Calculated properties

ZnMg2Ba3B3O9F3 (space group R3) | vdW-DF-cx | me*: 0.49 m0
FeTiS2 (space group P-3m1), (10-10) surface plane, 5.8 Å film | DFT (PBE) | calculated electronic band gap: 0.00 eV
Cd2SSe (space group P3m1), (11-20) surface plane, 8.6 Å film | revPBE+D3(BJ) | EA: 4.10 eV
AlFeLa2O6 (space group R-3), neutral missing Al atom (v_Al), 40-atom cell, from the pure elements | r2SCAN+rVV10 (remark: not the ground state) | formation energy: 8.05 eV